DFT results

bare Al(110) following bromine adsorption, 4.4 × 10¹⁴ cm⁻² Br added, simulation cell with a 0.90 nm² cross-section parallel to the surface by r2SCAN+rVV10 (remark: from a provisional projection) → average back-bond ICOHP to Al before surface modification (bonds that stay intact, surface Al that receives 1 added Br) -2.21 eV, final-state average ICOHP of the unbroken back bonds to Al of surface Al atoms having 1 added Br neighbors -2.04 eV
amorphous Al2O3 with OH (rearranged, 7.2 HCl adsorbed per nm²), simulation cell with a 1.11 nm² cross-section parallel to the surface by r2SCAN+rVV10 (remark: a rebuilt layer, which a real surface needn't reach; from a provisional projection; one patch of a glass that a learned potential made) → mean ICOHP of the intact O–Al back bonds before modification, for surface O bonded to 1 H of the added atoms -5.92 eV, avg. ICOHP (O–Al back bonds, intact), after modification, surface O bound to 1 added H -5.53 eV
initially bare RuAl(110), after adsorbing 1.0 Cl per nm², 1.00 nm² cell by r2SCAN+rVV10 (remark: from a provisional projection; r2SCAN+rVV10's magnetism here may be an artefact) → mean ICOHP of the intact Ru–Al back bonds before modification, for surface Ru bonded to 1 Cl of the added atoms -1.94 eV, avg. ICOHP (Ru–Al back bonds, intact), after modification, surface Ru bound to 1 added Cl -1.81 eV
initially bare NiAl(110), after adsorbing 8.7 O per nm², 0.92 nm² cell by r2SCAN+rVV10 (remark: a rebuilt layer, which a real surface needn't reach; from a provisional projection; r2SCAN+rVV10's magnetism here may be an artefact) → mean ICOHP of the intact Ni–Al back bonds before modification, for surface Ni bonded to 1 O of the added atoms -1.56 eV, avg. ICOHP (Ni–Al back bonds, intact), after modification, surface Ni bound to 1 added O -1.33 eV